Formula; Space group; Theory; Result
MgBeC4; P42/nnm; HSE06; calculated least direct gap 4.99 eV
KCaB3O3F6; P-6c2; r²SCAN0; "calculated least direct gap 9.06 eV; density 2.55 g/cm³; energy above competing phases 78 meV/atom"
KCuF4; I4/mcm; HSE06; "calculated least direct gap 4.24 eV; density 3.06 g/cm³"
Au3TeBr; R3m; HSE06; calculated least direct gap 2.89 eV
LaPdBi; F-43m; PBE; calculated least direct gap 0.25 eV
Ga4B9N9S4; R-3m; HSE06; calculated least direct gap 2.49 eV
Ba2Be3O5; P321; r2SCAN; calculated least direct gap 3.44 eV
BaTcBr6; R-3m; r²SCAN+rVV10; calculated least direct gap 1.58 eV